compound  space group  theory  phonon energy at which the cumulative ionic screening reaches 90% of its total [meV]
SiO2  P3121  r2SCAN meta-GGA  157